First-principles data

Compound  Symmetry  Theory  Density ρ [g cm⁻³]  Decomposition energy ΔEd (compound minus competing phases) [meV atom⁻¹]  Cohesion energy [eV/atom]  Electronic DOS g(EF) [per eV per atom]
Co2PdTi  P4/mmm, tetragonal  r²SCAN  8.79  61  4.85  0.48